{"compound": "tetragonal Al4ZnGa", "space_group": "P4/mmm", "method": "PBEsol", "intrinsic resistivity at 300 K [micro-ohm cm]": 4}
{"compound": "RuPdZn2", "space_group": "Fm-3m", "method": "r2SCAN", "intrinsic resistivity at 300 K [micro-ohm cm]": 6}
{"compound": "Al2B", "space_group": "P-3m1", "method": "r2SCAN", "intrinsic resistivity at 300 K [micro-ohm cm]": 5}
{"compound": "MoAlB MAB phase", "space_group": "Cmcm", "method": "r2SCAN", "intrinsic resistivity at 300 K [micro-ohm cm]": 21, "observed": "resistivity = 34.4 μΩ cm (ceramic, hot-pressed, up to 96.7% dense)"}
{"compound": "hexagonal YAgGe", "space_group": "P63mc", "method": "PBEsol", "remark": "doubtful", "intrinsic resistivity at 300 K [micro-ohm cm]": 41}
{"compound": "AgCu4Al3", "space_group": "P3m1", "method": "PBEsol", "intrinsic resistivity at 300 K [micro-ohm cm]": 11}
{"compound": "NbW2Mo", "space_group": "Fm-3m", "method": "r2SCAN", "intrinsic resistivity at 300 K [micro-ohm cm]": 5}
{"compound": "trigonal barium disilicide", "method": "r2SCAN", "intrinsic resistivity at 300 K [micro-ohm cm]": 32}